First-principles data

hexagonal ScTa5 in No. 189; vdW-DF-cx; theoretical energy band gap 0.0 eV
Ge5SSe3Te in R3m; PBEsol; hole eff. mass (directional harmonic avg.) 0.204 m0
trigonal PbCdSnS3 in No. 156, -0.75% (0001) biaxial strain; r2SCAN; atomic volume 24 Å³ per atom
monoclinic MgCd2HgS2Se2 in No. 6; HSE06; atomic volume 27 Å³ per atom
CdZnSe2 in Pmn21; r2SCAN; unit-cell edge length a 4.144 Å; lattice constant b 7.291 Å; cell parameter along the c axis 6.784 Å; ρ 5.440 g cm⁻³; mean nearest-neighbor separation 2.501 Å
tetragonal Ti2ZnSn in No. 119; PBEsol (remark: doubtful); phonon-limited basal-plane resistivity at 300 K 62.88 μΩ-cm; phonon-induced electrical resistivity in the c direction at 300 K 41.62 μΩ-cm; total EPC strength λ 0.262; conduction-electron mean free path at 300 K 5.570 nm
rhombohedral Mg5S4Se in No. 160; r2SCAN (remark: without LO-TO splitting); maximum zone-center phonon frequency (no LO-TO splitting) 410 1/cm
monoclinic GaAlS3 in No. 9; EV93; electron effective mass m* 0.49 m0
tetragonal CeMnSi in No. 129; SOGGA11; electronic DOS in a window of about ±0.4 eV centered on the Fermi energy 1.764 states/eV per atom
V3SnC2 in P63/mmc; HSE06 (remark: without LO-TO splitting); maximum zone-center phonon frequency (no LO-TO splitting) 674 1/cm
tetragonal KGaSnS4 in No. 82; r2SCAN; unit-cell edge length a 6.774 Å; cell parameter along the c axis 8.679 Å; ρ 2.967 g cm⁻³; mean nearest-neighbor separation 2.426 Å; distance from potassium to the closest atom in its first coordination shell 3.108 Å; maximum distance from K to its first-shell neighbors 3.108 Å; vs experimental value: KGaSnS4 (cubic, Pa-3): density 3.19 g/cm³ (X-ray density)
tetragonal BaIr2As2 in No. 139; WC; electronic DOS in a window of about ±0.4 eV centered on the Fermi energy 0.492 states/eV per atom
Ti2TaNbC4 in Pmmm; r2SCAN+SOC; atomic volume 11 Å³ per atom
orthorhombic TiNbGaAl in No. 47; MACE-MPA-0 (machine-learned potential); atomic volume 16 Å³ per atom
monoclinic InSbSTe2 in No. 12; HSE06+D3(BJ); theoretical energy band gap 0.6 eV
orthorhombic BaSrAu2P2 in No. 44; PET-OMat-S (machine-learned potential); incompressibility 58 GPa
trigonal magnesium oxide in No. 156; PBEsol; minimum optical phonon frequency ω_min at the Γ point (imaginary modes negative) 84.08 1/cm; mean electronic dielectric constant ε_∞ 3.081; n_∞ (orientational average) 1.755; n_e − n_o 0.016; vs experimental value: MgO (Fm-3m): electronic permittivity 3 (square of refractive index), refractive index 1.71 (at 2000 nm)
cubic BeCd3S4 in No. 215; TASK; theoretical energy band gap 3.2 eV
cubic NbTa2Mo in No. 216, in the unit cell of NbW2Mo; HSE06; theoretical energy band gap 0.0 eV
orthorhombic hafnium germanate in No. 65, +1% (001) biaxial strain; r2SCAN (remark: without LO-TO splitting); maximum zone-center phonon frequency (no LO-TO splitting) 806 1/cm
tetragonal Nb3TiCN3 in No. 99; PET-OMAD-S (machine-learned potential) (remark: without LO-TO splitting); maximum zone-center phonon frequency (no LO-TO splitting) 630 1/cm
tetragonal potassium tellurate in No. 121; PBEsol; theoretical minimum vertical band gap 3.044 eV
orthorhombic Cu2SnTe3 in No. 44; HSE06 (remark: doubtful); theoretical energy band gap 0.3 eV
rhombohedral CuGeAsTe in No. 160; PET-MAD-S 1.6 (machine-learned potential); incompressibility 59 GPa